TiS2 (P-3m1) | DFT-r2SCAN | net spin moment 0.00 μ_B/atom
Nb2Zn3Al (P63/mmc) | DFT-r2SCAN | net spin moment 0.00 μ_B/atom
ordered Ba0.75Sr0.25O (Pm-3m) | DFT-r2SCAN | net spin moment 0.00 μ_B/atom
ScNbGaC (P63mc) | DFT-r2SCAN | net spin moment 0.00 μ_B/atom
K2TiSi3O9 (R3) | r²SCAN+rVV10 | net spin moment 0.00 μ_B/atom
Rb2Sn2O3 (I213) | r²SCAN+rVV10 | net spin moment 0.00 μ_B/atom
BaNb2O6 (Pmma) | r²SCANh | net spin moment 0.00 μ_B/atom
Ti2Rh3 (I4/mmm) | DFT-r2SCAN | net spin moment 0.00 μ_B/atom
stannite Ag2CdGeSe4 (I-42m) | DFT-r2SCAN | net spin moment 0.00 μ_B/atom
GeSb2Te4 (R3m) | vdW-DF-cx | net spin moment 0.00 μ_B/atom
V2MoRu (Fm-3m) | DFT-r2SCAN | net spin moment 0.00 μ_B/atom
Sr4Rh3C5 (C2/m) | DFT-r2SCAN | net spin moment 0.00 μ_B/atom